At the HSE06 hybrid DFT level, Be on Ge's site in zinc-blende GeSi (space group F-43m) shows a dNN(Be–Si) at q = -1 of 2.20 angstrom, a Be dopant offset from the lattice site at q = -1 of 0.04 angstrom, a dNN(Be–Si) at q = -2 of 2.19 angstrom and a Be dopant offset from the lattice site at q = -2 of 0.06 angstrom.